Calculated properties

compound  symmetry  observed  method  theoretical band gap [eV]
Tl₄OF₂  I4̄2m, #121  -  DFT-HSE06  1.57
dinickel boride  I4/mcm, #140  band gap = 0 eV (metallic, no gap)  r²SCAN+rVV10  0.00
ThRuSi₂  Cmcm, #63  -  DFT-r2SCAN  0.00
ZnSiCl  P-3m1  -  r²SCAN+rVV10  1.05